Calculated properties

compound, space group, functional, magnetic moment [μB/atom]
SrMg₆Zn₃, C2/m, r2SCAN+rVV10, 0.00